Computed values

MgAu5Zn2 (I4/mmm)
functional: DFT (PBEsol)
cell volume per atom: 16.1 Å^3/atom

PtSi2O4 (P2_1/c), -1% [100] uniaxial strain
functional: r²SCAN+rVV10
electron effective mass: 0.66 m_e

Ga2Zr6SO (Fm-3m)
functional: TM
density of states within about 0.2 eV of the Fermi energy: 0.706 states/eV per atom

MoRu5 (Cmmm), under biaxial strain of +2% in the (001) plane
functional: PET-OMat-S (machine-learned potential)
cell volume per atom: 14.4 Å^3/atom